First-principles data

Formula & Symmetry & Theory & Energy of mixing ΔE$_{mix}$ (reference states: Sn$_{4}$S$_{5}$Se$_{3}$ and Sn$_{4}$S$_{5}$Te$_{3}$, both in space group Cm) [meV atom⁻¹] \\
\hline
Sn4S5TeSe2 & Cm & PBEsol & 7.549 \\